DFT results

We ran rev-vdW-DF2 on SiF2I2(a) → SiF2I(a) + I(a) on Ti5Si3(0001)-Si/Ti (remark: the program warned about an electronic state; it probably has a faster way to split) and found that its TS Si···I distance (bond cleavage) is 3.31 Å, its ν_imag of the transition state (magnitude, slab frozen) is 72 cm⁻¹, its net QTAIM charge on the adsorbate in the transition state is -1.18 e and its zero-point vibrational energy correction to the forward reaction barrier is -0.01 eV.